Computed values

triclinic Ca$_{16}$GeV$_{15}$O$_{48}$ (#2) | r2SCAN+U | crystal density 4.34 g/cm³ | energy above the convex hull of competing phases 8 meV/atom